Calculated properties

According to r2SCAN ΔSCF on r2SCAN+rVV10 geometries, a surface O atom (bonded to Si, and to B of the adsorbate; 0.4 Å below the adsorbate-free surface's top heavy atom) beside the adsorbed product of the step O-H* + BCl3 → O-BCl2* + HCl on am-SiO2 with a surface OH concentration of 4.1 per nm² (coverage 0.69 per nm²) (remark: its lab check passed, but had no case like this; one small patch, and a learned potential made the glass; the surface is metastable, as it has a lower form; the product may have lower forms) has an EB(O 1s) (adsorbate-free surface E_vac = 0, calibrated to one experimental line) of 538.89 eV, a XPS chemical shift of O 1s from the substrate component of 0.69 eV, an initial-state term of ΔEB(O 1s) relative to the substrate line of 0.57 eV and a final-state contribution to the O 1s core-level shift relative to the substrate peak of 0.12 eV.